DFT results

Heusler FeCo2Ge (Fm-3m), at 2.5 GPa | DFT (PBE) | volume per atom 11.6 Å3/atom
C1 N4 Si2 (Aea2) | DFT (PBEsol) (remark: doubtful) | mh* (harmonic average over directions) 1.918 mₑ